Simulation summary

compound, system, functional, remark, distance from the emptied site to the nearest Ru (after relaxation) [Å], distance from the emptied site to the nearest O (after relaxation) [Å], distance from the emptied site to the nearest Hf (after relaxation) [Å]
a shorted capacitor of polar (Pca21) Hf0.5Zr0.5O2 (001) between O-ended RuO2(100) electrodes, "8 cation planes thick, ordered alloy, rutile RuO2 strained to fit the film, abrupt single-domain model, polarization counted from cubic fluorite, polarized from bottom to top, with one O vacancy in the outermost layer at the top interface, one per 79 Å², neutral cell", r2SCAN+rVV10, not checked against measurements; the film became distorted at an interface, 2.00, 2.52, 2.10